## InGaZnO<sub>4</sub> (amorphous), O atom (bonded to 1 In, 1 Ga and 2 Zn; 2.79 Å from the defect) at an O vacancy holding one H (charge +1; as H on metal; the missing O was bonded to 1 In and 2 Ga; nearest metals Ga at 1.9 Å, Ga at 2.1 Å, In at 2.3 Å, Zn at 2.8 Å and Zn at 3.1 Å)
r²SCAN results
remark: such values missed their lab check; a learned potential made the glass; includes a lasting rearrangement of the glass
¹⁷O quadrupole coupling constant (C_Q): -2.07 MHz
EFG asymmetry parameter η: 0.40